First-principles data

lead aluminate (Ama2, no. 40), substitutional Ge impurity at the Al site, substitution level 1/12
functional: DFT (PBEsol)
substitution energy E_sub: 5.1 eV

tungsten mononitride (P6_3mc, no. 186), (10-10)-oriented surface, film 5.0 angstroms in thickness
functional: r2SCAN meta-GGA
remark: doubtful
N(E) within ~0.4 eV of E_F: 0.708 states/eV per atom